Simulation summary

- PdIrSr (Imma): DFT (LDA) density of states within about 0.2 eV of the Fermi level 0.599 states/eV per atom
- Nb3CN2 (Immm), +1.5% [010]/[001] shear strain: DFT-r2SCAN calculated band gap 0.0 eV